Computed values

With r²SCAN, we obtain for SrPd4Pt2 (I4/mmm) a spectral reflectance R(λ) at 450 nm of 49 %, a spectral reflectance R(λ) at 550 nm of 57 %, a spectral reflectance R(λ) at 633 nm of 58 % and a spectral reflectance R(λ) at 650 nm of 59 %.
With r²SCAN, we obtain for Na2Pb2MgO6 (C2/m) a V/N of 14 Å3/atom.
Calculations on CuMg30NiO32 (P4/mmm) with r2SCAN+U yield a conduction-band density-of-states effective mass of 12 m_e, a CB effective density of states at 300 K of 1.1e+21 per cm³, an energy of the next same-spin conduction band above the lowest conduction band of 2.68 eV, an energy of the opposite-spin conduction band minimum above the CBM of 3.21 eV, an effective mass of a hole (m*h) of 2.1 m_e and a hole DOS effective mass of 4.6 m_e.
With r²SCAN, we obtain for CaPt3Ga6 (P21/m) a worst-axis ρ0λ of 39.1 ×10⁻¹⁶ Ω m².
With r2SCAN+U+rVV10, we obtain for FeZrCl6 (C2/c) a Curie–Weiss temperature of -2.3 K.
Calculations on ZrHTeBr (R3m) with r2SCAN+rVV10 yield a H NQCC (absolute value) of 0.037 MHz, a maximum hydrogen nuclear quadrupole resonance (NQR) frequency of 0.028 MHz, an electric field gradient Vzz at Te of -6.53 ×10²¹ V/m², an electric field gradient asymmetry η at the tellurium nucleus of 0.00, an electric field gradient Vzz at Br of 5.84 ×10²¹ V/m² and an electric field gradient asymmetry η at the bromine nucleus of 0.00.
Calculations on TlNpSbO6 (Imma) with r2SCAN+U yield a magnitude of the Np spin magnetic moment with spin-orbit coupling of 0.97 μ_B.
Calculations on LaPdIn4Ga2 (P4/mmm) with r²SCAN yield a V/N of 23 Å3/atom.